At the r²SCAN+rVV10 level, a polar o-phase (Pca21) ZrO2 (111) film with 3 layers of metal ions and vacuum on both sides (polarization along c, H2O adsorbed on both sides, 4 per side per 46 Å² surface cell) (remark: not checked against measurements; includes the effect of the field from its faces' net charge) shows a slab energy in excess of the bulk crystal and free H2O at 0 K, divided by the total area of both surfaces of -0.252 J/m² and an energy measured from the monoclinic (P21/c) bulk and a reservoir of free H2O at 0 K of -85.0 meV per cation. At the r²SCAN+rVV10 level, a polar o-phase (Pca21) HfO2 (101) film with 8 layers of metal ions and vacuum on both sides (bulk P ∥ c, clean slab) (remark: not checked against measurements; includes the effect of the field from its faces' net charge; it may have no barrier to the lower form; only metastable) shows a slab energy in excess of the bulk crystal divided by the total area of both surfaces of 2.370 J/m², a ΔE vs. bulk monoclinic (P21/c) of 717.7 meV per cation and a ΔE above the lowest-energy configuration found for the same film of 6 meV per cation. At the PBEsol on r²SCAN+rVV10 geometries level, a polar o-phase (Pca21) Hf0.5Zr0.5O2 (001) film with 7 layers of metal ions and vacuum on both sides (alternately stacked Hf and Zr planes, polar direction parallel to c, bare faces designated by the polarization of the bulk-truncated slab) (remark: not checked against measurements; the film left that phase as it relaxed, and what it became depends on the search) shows a slab energy in excess of the bulk crystal divided by the total area of both surfaces of 1.592 J/m², a ΔE vs. bulk monoclinic (P21/c) of 431.3 meV per cation and a vacuum level (VL) offset of the +P face with respect to the −P face of 0.08 eV.